{"compound": "MgGeO3 (magnesium metagermanate)", "space_group": "Pbca", "system": "(021) slab", "method": "r²SCAN", "γ_surf [J m-2]": 1.0}
{"compound": "CoTc2 (131) surface", "space_group": "Cmcm", "method": "r²SCAN", "γ_surf [J m-2]": 2.5}